SevenNet-l3i5+D3(BJ) (machine-learned potential) run on InGa2AlS6 in No. 15, (001) surface, thickness t = 9.3 Å finished: surface energy = 0.6 J/m2
DFT-r2SCAN run on CuGe2P3 in No. 9 finished: volume = 19 Å³/atom
WC run on Zr3PtPd2Al3 in P-62m, (10-10) surface, 11.9 Å film finished: work function = 3.3 eV
DFT-r2SCAN run on Cd4Se3Te in No. 8 finished: mean electron mass = 0.09 m_e
DFT-r2SCAN run on Zr3MoSi2 in Pmc21, Mn substituting for Mo, 1 in 4 (remark: doubtful: it includes the strain energy of another functional's geometry) finished: substitution energy = 0.7 eV
DFT (LDA) run on Mn4SnO8 in No. 12, neutral vacant O site (VO) (site 1 of 3), 26-atom supercell, elemental reference states (remark: not the ground state; doubtful: it includes the strain energy of another functional's geometry) finished: defect formation energy = 3.8 eV
DFT-r2SCAN run on Nb2VAu in No. 123, (110) surface, thickness t = 9.1 Å finished: surface energy = 1.9 J/m2
OFR2 run on Sb3Se4, two-dimensional structure finished: work function = 4.5 eV
DFT-PBEsol run on Ta2Fe3Co, slab cut parallel to the (10-10) plane, about 12 Å thick, orientation given in the ordered crystal's axes, with ruthenium in place of the outermost iron finished: net moment = 0.5 μB/atom
DFT-HSE06 run on EuRu2P2 in No. 139, neutral vacant Eu site (VEu), 25-atom supercell, elemental reference states (remark: doubtful: it includes the strain energy of another functional's geometry) finished: defect formation energy = 3.1 eV
MS-B86bl run on Nb2Mo2S3Se5 in No. 8, two-dimensional structure, 2 ML (remark: doubtful) finished: ionization energy = 5.6 eV
DFT-PBEsol run on Bi2Sb2S3Te3, neutral vacant Bi site (VBi) in a sheet, periodic cell with 20 atoms finished: calculated widest gap near the Fermi level = 0.787 eV, calculated gap between filled and empty levels = 0.000 eV
MS2 run on Si3C in No. 146 finished: calculated widest gap near the Fermi level = 0.991 eV, calculated gap between filled and empty levels = 0.991 eV
HSEsol run on Ti2SbTe2 in No. 166, two-dimensional structure, 1-layer finished: work function = 4.8 eV
DFT-PBEsol run on MnAu8Cu2, slab cut parallel to the (110) plane, about 8 Å thick, orientation given in the ordered crystal's axes, with silver in place of the outermost gold finished: density of states within about 0.2 eV of the Fermi level = 0.380 states/eV per atom, largest spin moment on one atom = 4.127 μB
DFT-PBEsol run on Hf2ZnN in No. 166, (11-20) surface, thickness t = 9.6 Å finished: density of states within about 0.2 eV of the Fermi level = 0.497 states/eV per atom
DFT-r2SCAN run on Sc6AsS5 in No. 12 finished: elastic Debye temperature = 500.9 K
DFT-HSE06 run on AlBN2 in P-4m2, neutral N vacancy (next to 4 Al), 32-atom cell finished: calculated widest gap near the Fermi level = 1.690 eV, calculated gap between filled and empty levels = 1.302 eV, net spin moment of the cell = 1 μB, largest spin moment on one atom = 0.063 μB
DFT-HSE06 run on MgCd3Se3Te in No. 156, Cl at the Se position (ClSe) (site 3 of 3), 1 out of 12 finished: calculated widest gap near the Fermi level = 0.894 eV, calculated gap between filled and empty levels = 0.000 eV
DFT-PBEsol run on BaCaSi in Pnma, (100) surface, 12.7 Å film finished: surface energy = 0.9 J/m2
DFT-PBEsol run on Y2PdGa in No. 225, (110) surface, thickness t = 5.0 Å finished: calculated band gap = 0.0 eV
LMBJ run on Zn4S2SeTe in No. 156, neutral Se interstitial (Se_i), periodic cell with 32 atoms finished: calculated widest gap near the Fermi level = 1.872 eV, calculated gap between filled and empty levels = 1.872 eV
DFT-r2SCAN run on Pb3Sn2SSe4 in No. 139 finished: lattice constant a = 4.297 Å, lattice constant c = 30.38 Å
DFT-HSE06 run on LiMgInO3 in No. 44, (010) surface, thickness t = 6.4 Å finished: calculated smallest direct gap = 3.665 eV
DFT-r2SCAN run on TiCoAgAl in No. 99, (110) surface, thickness t = 4.0 Å finished: surface energy = 1.6 J/m2
DFT-HSE06 run on Ca2PdAu3In2 in No. 156, Sr at the Ca position (SrCa) (14-fold site), 1 out of 8 finished: substitution energy = 0.3 eV
DFT-HSE06 run on CsHF in No. 12, neutral vacant Cs site (VCs), periodic cell with 24 atoms finished: calculated widest gap near the Fermi level = 3.373 eV, calculated gap between filled and empty levels = 2.333 eV, net spin moment of the cell = 1 μB, largest spin moment on one atom = 0.105 μB
DFT-PBEsol run on Ca2Al2O5 in No. 69, In at the Al position (InAl) (4-fold site), 1 out of 8 finished: substitution energy = 4.4 eV
SevenNet-0 (machine-learned potential) run on Zn2HgBiI3 in No. 6 finished: volume = 40 Å³/atom
DFT-PBEsol run on Pd9NiSn2 in No. 123, Cd at the Pd position (CdPd) (site 2 of 4), 5.56% Cd doping (remark: doubtful) finished: change in volume per atom = 1.620 %
DFT-r2SCAN run on Hf3TiZr8N4 in No. 12 finished: density of states within about 0.4 eV of the Fermi level = 0.559 states/eV per atom, energy of mixing from HfZr2N and TiZr2N in the Immm structure = 6.956 meV/atom
DFT-PBEsol run on YPt2Sn in No. 194, (10-10) surface, thickness t = 11.7 Å finished: work function = 3.9 eV